Calculated properties

DFT (LDA) run on TlY [R-3m] finished: density of states within about 0.4 eV of the Fermi level = 0.659 states/eV per atom
DFT-PBEsol run on pyrite-type rhodium ditelluride finished: density of states within about 0.4 eV of the Fermi level = 0.616 states/eV per atom, shear modulus (Hill average) = 57.43 GPa, Young's modulus (Hill average) = 147.5 GPa, elastic constant C11 = 209.8 GPa, elastic constant C12 = 65.56 GPa, elastic constant C44 = 49.28 GPa
DFT-PBEsol run on Ru3OsAl8 [Immm] finished: density of states within about 0.4 eV of the Fermi level = 0.146 states/eV per atom, shear modulus (Hill average) = 134.7 GPa, Young's modulus (Hill average) = 325.2 GPa, highest zone-centre vibration of the computed cell = 453.8 cm⁻¹, energy of mixing from OsAl2 and RuAl2 in the I4/mmm structure = -0.410 meV/atom, Poisson's ratio (Hill average) = 0.207
optB88-vdW run on La4P3Te [Pm-3m] finished: density of states within about 0.4 eV of the Fermi level = 0.236 states/eV per atom, energy of mixing from LaTe and LaP in the Fm-3m structure = 33.80 meV/atom
DFT-PBEsol run on Cd3ZnO4 [Pm-3m] (remark: doubtful) finished: density of states within about 0.4 eV of the Fermi level = 0.048 states/eV per atom
LDA (VWN) run on Au (gold) finished: density of states within about 0.4 eV of the Fermi level = 0.306 states/eV per atom
DFT-PBE run on TiHfN2 [P4/mmm], 1/1 superlattice finished: density of states within about 0.4 eV of the Fermi level = 0.420 states/eV per atom, Drude plasma energy (mean over directions) = 7.777 eV, Drude plasma energy (in the basal plane) = 7.787 eV, Drude plasma energy (along c) = 7.758 eV, resistivity times mean free path, ρλ (mean over directions) = 6.324 10⁻¹⁶ Ω m², resistivity times mean free path, ρλ (in the basal plane) = 6.376 10⁻¹⁶ Ω m²
r2SCAN+rVV10 run on IrZr2 [I4/mcm] finished: density of states within about 0.4 eV of the Fermi level = 0.979 states/eV per atom